DFT results

With PBEsol, we obtain for Ni3In [I4/mmm, tetragonal] a lowest optical phonon at the zone centre (negative if imaginary) of 150.9 cm⁻¹. With PBEsol, we obtain for Sr2PbSnO6 [P2_1/c, monoclinic] a lowest optical phonon at the zone centre (negative if imaginary) of 77.12 cm⁻¹. With MACE-MPA-0 (machine-learned potential), we obtain for BaCa2Mg2Sn2 [R-3m, rhombohedral] a lowest optical phonon at the zone centre (negative if imaginary) of 50.85 cm⁻¹. With MACE-MPA-0 (machine-learned potential), we obtain for WRh3 [I4/mmm, tetragonal] a lowest optical phonon at the zone centre (negative if imaginary) of 97.98 cm⁻¹. Calculations on Ni2Se3S [C2/m, monoclinic] with rVV10 yield a lowest optical phonon at the zone centre (negative if imaginary) of 62.57 cm⁻¹. Calculations on Nb4NiInC2 [P-6m2, hexagonal] with PBEsol yield a lowest optical phonon at the zone centre (negative if imaginary) of 57.08 cm⁻¹. Calculations on Sc4RhNi2 [R-3m, rhombohedral] with SevenNet-l3i5 (machine-learned potential) yield a lowest optical phonon at the zone centre (negative if imaginary) of 64.90 cm⁻¹. With PET-MAD-S 1.6 (machine-learned potential), we obtain for In2Ga3Sb5 [I-4m2, tetragonal] a lowest optical phonon at the zone centre (negative if imaginary) of 38.47 cm⁻¹. With PBEsol, we obtain for ScZrSnC [P63mc] a lowest optical phonon at the zone centre (negative if imaginary) of 61.98 cm⁻¹. Calculations on Co4Zn [I4/m, tetragonal] with MACE-MPA-0 (machine-learned potential) yield a lowest optical phonon at the zone centre (negative if imaginary) of 141.6 cm⁻¹. Calculations on HgZnSe2 [Cm, monoclinic] with Stillinger-Weber (force field) yield a lowest optical phonon at the zone centre (negative if imaginary) of 50.95 cm⁻¹. Calculations on Pt3Pd2 [I4/mmm, tetragonal] with EAM (force field) yield a lowest optical phonon at the zone centre (negative if imaginary) of 62.25 cm⁻¹.